Computed values

## ZrSi2 in No. 63, interstitial P diffusion, resting state: P_Si + kicked-out Si
r2SCAN results
remark: not checked against measurements; a lower path may have been missed
activation energy for migration along [100] neglecting zero-point energy: 1.07 eV
migration energy Em along [100] including zero-point energy: 1.06 eV